First-principles data

compound, functional, remark, Young's modulus [GPa]
a-Co0.85P0.15, r²SCAN, a learned potential made the glass, 140.056
a-Fe0.81B0.14P0.05, r²SCAN, a learned potential made the glass, 137.711
a-Zr0.63Al0.22Cu0.15, r²SCAN, a learned potential made the glass, 75.412
a-W–Zr (50 at.% W and 50 at.% Zr), r²SCAN, a learned potential made the glass, 93.945